Si-alloyed SrZrO3 perovskite with 1 Si on the Zr sublattice per 8 formula units, space group R-3, zero stress / r²SCAN+rVV10 (remark: not checked against measurements) / largest displacement of O from its ideal site: 0.53 Å